Computed values

| Formula | Space group | System | Method | Remark | Result |
|---|---|---|---|---|---|
| monoclinic O18Sr11Ta3(100) surface | No. 15 | - | PET-MAD, on structures that it relaxed and DFT didn't | on (100), C next to Sr, H to O | MLIP activation barrier Ea for CH4 dissociation from the gas phase at MLIP-optimized geometries 0.81 eV; CH4 dissociation barrier from the adsorbed state, with energies and relaxed structures from a machine-learned interatomic potential 1.36 eV; transition-state energy for CH4 dissociation (MLIP energies and geometries) 0.81 eV; CH4 dissociation final-state energy EFS (adjacent fragments, ML potential energies and geometries) 0.77 eV |
| trigonal Au20Co18Ge3(0001) surface | No. 147 | - | PET-MAD, on structures that it relaxed and DFT didn't | on the Au2Ge side of (0001), next to Au | MLIP activation barrier Ea for CH4 dissociation from the gas phase at MLIP-optimized geometries 1.85 eV; CH4 dissociation barrier from the adsorbed state, with energies and relaxed structures from a machine-learned interatomic potential 1.97 eV; transition-state energy for CH4 dissociation (MLIP energies and geometries) 1.85 eV; CH4 dissociation final-state energy EFS (adjacent fragments, ML potential energies and geometries) 1.61 eV |
| hexagonal Sn3Y3Zr2(0001) surface | No. 193 | - | PET-MAD, on structures that it relaxed and DFT didn't | on (0001), next to Zr | MLIP activation barrier Ea for CH4 dissociation from the gas phase at MLIP-optimized geometries 0.38 eV; CH4 dissociation barrier from the adsorbed state, with energies and relaxed structures from a machine-learned interatomic potential 0.69 eV; transition-state energy for CH4 dissociation (MLIP energies and geometries) 0.38 eV |
| Pd4Se | P-421c | (112) surface | PET-MAD, on structures that it relaxed and DFT didn't | on the PdSe side of (112), next to Pd | MLIP activation barrier Ea for CH4 dissociation from the gas phase at MLIP-optimized geometries 0.49 eV; CH4 dissociation barrier from the adsorbed state, with energies and relaxed structures from a machine-learned interatomic potential 0.82 eV; transition-state energy for CH4 dissociation (MLIP energies and geometries) 0.49 eV; CH4 dissociation final-state energy EFS (adjacent fragments, ML potential energies and geometries) 0.17 eV |
| hexagonal SiTa2V3(11-20) surface | No. 194 | - | PET-MAD, on structures that it relaxed and DFT didn't | on (11−20), with the saddle 0.03 eV below the gas | MLIP activation barrier Ea for CH4 dissociation from the gas phase at MLIP-optimized geometries 0.00 eV |
| Y2CoAl | Pnma | (011) surface | PET-MAD, on structures that it relaxed and DFT didn't | on (011), C next to Y, H to Co and Y | MLIP activation barrier Ea for CH4 dissociation from the gas phase at MLIP-optimized geometries 0.73 eV; CH4 dissociation barrier from the adsorbed state, with energies and relaxed structures from a machine-learned interatomic potential 0.92 eV; transition-state energy for CH4 dissociation (MLIP energies and geometries) 0.73 eV; CH4 dissociation final-state energy EFS (adjacent fragments, ML potential energies and geometries) -0.38 eV |
| La3NiAlS7 | P63 | (10-10) surface | PET-MAD, on structures that it relaxed and DFT didn't | on (10−10), C next to Ni, H to Ni and S | MLIP activation barrier Ea for CH4 dissociation from the gas phase at MLIP-optimized geometries 1.46 eV; CH4 dissociation barrier from the adsorbed state, with energies and relaxed structures from a machine-learned interatomic potential 1.85 eV; transition-state energy for CH4 dissociation (MLIP energies and geometries) 1.46 eV |